Within r²SCAN, Mn$_2$Si [P4/nmm, tetragonal] is found to have a rigidity modulus of 60 GPa and an elastic modulus (E) of 153 GPa.